DFT results

| Formula | Symmetry | Case | Theory | Result | observed |
|---|---|---|---|---|---|
| strontium manganese fluoride (SrMn2F6) | P-31m | (10-11) slab | r2SCAN+U | surface energy per unit area 0.49 J/m² | - |
| ordered Zr0.25Ti0.75 | P63/mmc | (21-31) slab | DFT-r2SCAN | surface energy per unit area 2.07 J/m² | - |
| sodium zinc phosphide (NaZnP) | P4/nmm | - | DFT-r2SCAN | bulk modulus B0 49 GPa | - |
| Ta3W2 intermetallic | I4/mmm | - | DFT-r2SCAN | shear elastic modulus 64 GPa; elastic modulus (E) 177 GPa | Ta0.6W0.4 (alloy, Im-3m): Young's modulus = 290 GPa (polycrystal, powder metallurgy, read from smoothed curve) |